Compound & Symmetry & Theory & Result \\
\hline
BaCaCu$_{2}$O$_{4}$ & P4/mmm, no. 123 & r2SCAN+U & compression modulus 124 GPa \\
Ce$_{2}$Co$_{15}$Ni$_{2}$ & R$\bar{3}$m, no. 166 & r²SCAN & formation enthalpy -0.05 eV per atom \\